Pr4Si3S12 (space group R3c)
functional: r²SCAN
distance to the next valence band: 0.01 eV

Sc2Rh6C (space group Fm-3m, cubic)
functional: r²SCAN
elastic constant (C11): 332 GPa
elastic constant (C12): 167 GPa
elastic constant (C44): 122 GPa